Calculated properties

2H-WSe₂, V_W–Hᵢ center, 2H polytype, at the measured lattice, charge -1, C2v symmetry, local vibrational mode: the 2nd highest of 3 / r²SCAN (remark: the ground state's spin is unsure; may depend on the cell's size and k-points) / deuterium isotopic shift Δν in the harmonic approximation (D substituted for the defect H) -365.5 cm-1 / harmonic H/D frequency ratio with the defect's H replaced by D 1.410
baddeleyite-type HfO₂, Fᵢ–Hᵢ center, charge 0, C1 symmetry, local vibrational mode: the highest of 2, mainly a stretch of O-H / r²SCAN / deuterium isotopic shift Δν in the harmonic approximation (D substituted for the defect H) -981.6 cm-1 / harmonic H/D frequency ratio with the defect's H replaced by D 1.375 / Δω_harm (¹⁶O → ¹⁸O at an O site 0.97 Å from the defect H) -11.2 cm-1
Ge-I, point defect Cᵢ, at the measured lattice, charge 0, Cs symmetry, local vibrational mode: the highest of 3, mainly a stretch of Ge-C / r²SCAN (remark: the ground state's spin is unsure) / harmonic isotope shift ν(¹³C) − ν(¹²C) for substitution of the defect C atom -26.1 cm-1
wurtzite ZnO (P63mc), S on O's site next to Sn on Zn's site, charge +2, C3v symmetry, local vibrational mode: the highest of 2 found about its light atoms, mainly a stretch of Sn-S, in a phonon gap / r²SCAN (remark: its lab check passed, but had no case like this; further local modes may be missing) / isotopic shift of the harmonic frequency on replacing the defect's ³²S with ³⁴S -6.3 cm-1
2H-MoS₂, N_S–Nb_Mo center, 2H polytype, at the measured lattice, charge 0, Cs symmetry, local vibrational mode: the 2nd highest of 4 / r²SCAN / change in harmonic vibrational frequency on ¹⁵N labelling of the ¹⁴N atom of the defect -18.1 cm-1
β-Si₃N₄ (P6₃/m), B_Si–C_Si center, charge 0, C1 symmetry, local vibrational mode: the 4th highest of 5, in a phonon gap / r²SCAN (remark: its lab check passed, but had no case like this; may lie within the host's longitudinal optical band) / harmonic isotope shift ν(¹³C) − ν(¹²C) for substitution of the defect C atom -0.8 cm-1 / change in harmonic wavenumber when the defect's boron-11 atom is replaced by boron-10 4.9 cm-1 / Δω_harm (¹⁴N → ¹⁵N at an N site 1.42 Å from the defect C) -4.2 cm-1
wurtzite GaN (P63mc), Ge on Ga's site next to interstitial H, charge 0, Cs symmetry, local vibrational mode: the highest of 3, mainly a stretch of Ge-H / r²SCAN / deuterium isotopic shift Δν in the harmonic approximation (D substituted for the defect H) -487.1 cm-1 / harmonic H/D frequency ratio with the defect's H replaced by D 1.396
alpha-Al₂O₃, point defect C_O, charge -1, C2 symmetry, local vibrational mode: the highest of 2 / r²SCAN (remark: its lab check passed, but had no case like this) / harmonic isotope shift ν(¹³C) − ν(¹²C) for substitution of the defect C atom -29.6 cm-1
HfZrO₄ (Pc), N_O–V_O center, polar orthorhombic phase, Hf and Zr in alternate (001) planes, charge +3, at a 3-fold site of O, C1 symmetry, local vibrational mode: the only one, mainly a stretch of O-N / r²SCAN (remark: its lab check passed, but had no case like this; may lie within the host's longitudinal optical band) / change in harmonic vibrational frequency on ¹⁵N labelling of the ¹⁴N atom of the defect -14.1 cm-1 / Δω_harm (¹⁶O → ¹⁸O at an O site 1.51 Å from the defect N) -17.1 cm-1
alpha-quartz SiO2 (P3221), B on Si's site next to B on Si's site, charge -1, C1 symmetry, local vibrational mode: the 2nd highest of 3, shared by the defect's B and B, in a phonon gap / r²SCAN (remark: its lab check passed, but had no case like this; may lie within the host's longitudinal optical band) / harmonic isotope shift for ¹¹B → ¹⁰B at both B atoms of the defect 22.4 cm-1
monoclinic ZrO2 (P21/c), interstitial N, charge +3, C1 symmetry, local vibrational mode: the 2nd highest of 3, mainly a stretch of O-N / r²SCAN (remark: its lab check passed, but had no case like this) / change in harmonic vibrational frequency on ¹⁵N labelling of the ¹⁴N atom of the defect -25.6 cm-1 / Δω_harm (¹⁶O → ¹⁸O at an O site 1.28 Å from the defect N) -21.7 cm-1
w-AlN, Ti_Al–Hᵢ center, charge 0, Cs symmetry, local vibrational mode: the 2nd highest of 3 / r²SCAN / deuterium isotopic shift Δν in the harmonic approximation (D substituted for the defect H) -403.8 cm-1 / harmonic H/D frequency ratio with the defect's H replaced by D 1.383
4H-SiC (P63mc), Sc on Si's site next to interstitial C, 4H polytype, charge -2, Cs symmetry, local vibrational mode: the 3rd highest of 3, in a phonon gap / r²SCAN (remark: its lab check passed, but had no case like this) / harmonic isotope shift ν(¹³C) − ν(¹²C) for substitution of the defect C atom -4.2 cm-1
diamond cubic Si, N_Si–Sb_Si center, charge 0, C3v symmetry, local vibrational mode: the only one, 2-fold degenerate / r²SCAN / change in harmonic vibrational frequency on ¹⁵N labelling of the ¹⁴N atom of the defect -17.8 cm-1
monoclinic Ga₂O₃, Oᵢ–Oᵢ center, charge +2, at a 3-fold site of O, C1 symmetry, local vibrational mode: the highest of 2, shared by the defect's O and O / r²SCAN (remark: its lab check passed, but had no case like this) / ¹⁶O → ¹⁸O isotope shift of the harmonic frequency (both defect O atoms substituted) -37.1 cm-1
Si₂N₂O (Cmc2₁), F_O–N_O center, charge 0, Cs symmetry, local vibrational mode: the highest of 2, an asymmetric Si-N-Si stretch / r²SCAN (remark: its lab check passed, but had no case like this) / change in harmonic vibrational frequency on ¹⁵N labelling of the ¹⁴N atom of the defect -33.5 cm-1
anatase TiO2 (I41/amd), N on O's site next to Y on Ti's site, charge +1, C1 symmetry, local vibrational mode: the only one, mainly a stretch of O-N / r²SCAN (remark: its lab check passed, but had no case like this) / change in harmonic vibrational frequency on ¹⁵N labelling of the ¹⁴N atom of the defect -20.7 cm-1 / Δω_harm (¹⁶O → ¹⁸O at an O site 1.35 Å from the defect N) -28.7 cm-1
HfSiO4 (I41/amd), B on Si's site next to F on O's site, charge 0, Cs symmetry, local vibrational mode: the 3rd highest of 3, in a phonon gap / r²SCAN (remark: its lab check passed, but had no case like this) / change in harmonic wavenumber when the defect's boron-11 atom is replaced by boron-10 17.2 cm-1 / Δω_harm (¹⁶O → ¹⁸O at an O site 1.39 Å from the defect B) -7.7 cm-1
zinc-blende SiGe (F-43m), interstitial O, an ordered alloy, charge 0, Cs symmetry, local vibrational mode: the 2nd highest of 2 / r²SCAN / harmonic wavenumber shift Δν on substituting ¹⁸O for ¹⁶O at the defect's oxygen site -8.6 cm-1 / Δω_harm (²⁸Si→³⁰Si, one Si at 1.61 Å from defect O) -8.0 cm-1
zinc-blende GaP (F-43m), interstitial H, charge -1, C3v symmetry, local vibrational mode: the highest of 2, mainly a stretch of Ga-H / r²SCAN (remark: rough, as the stretch pulls hard on its neighbours) / deuterium isotopic shift Δν in the harmonic approximation (D substituted for the defect H) -382.8 cm-1 / harmonic H/D frequency ratio with the defect's H replaced by D 1.407
MgO (Fm-3m), vacancy of O next to interstitial H, charge +1, Oh symmetry, local vibrational mode: the only one, 3-fold degenerate / r²SCAN (remark: the H fills the vacancy) / deuterium isotopic shift Δν in the harmonic approximation (D substituted for the defect H) -267.7 cm-1 / harmonic H/D frequency ratio with the defect's H replaced by D 1.363
zinc blende InP (F-43m), N_P–O_P center, charge 0, Cs symmetry, local vibrational mode: the 6th highest of 6, in a phonon gap / r²SCAN (remark: its lab check passed, but had no case like this) / harmonic wavenumber shift Δν on substituting ¹⁸O for ¹⁶O at the defect's oxygen site -5.8 cm-1
zinc blende GaAs, C_As–Hᵢ center, charge 0, C3v symmetry, local vibrational mode: the highest of 4, mainly a stretch of C-H / r²SCAN / deuterium isotopic shift Δν in the harmonic approximation (D substituted for the defect H) -746.8 cm-1 / harmonic H/D frequency ratio with the defect's H replaced by D 1.364 / harmonic isotope shift ν(¹³C) − ν(¹²C) for substitution of the defect C atom -7.8 cm-1
InGaZnO₄ (P2/m), V_Zn–Hᵢ center, Ga and Zn ordered in rows, charge -1, Cs symmetry, local vibrational mode: the highest of 3, mainly a stretch of O-H / r²SCAN / deuterium isotopic shift Δν in the harmonic approximation (D substituted for the defect H) -960.2 cm-1 / harmonic H/D frequency ratio with the defect's H replaced by D 1.374 / Δω_harm (¹⁶O → ¹⁸O at an O site 0.98 Å from the defect H) -11.5 cm-1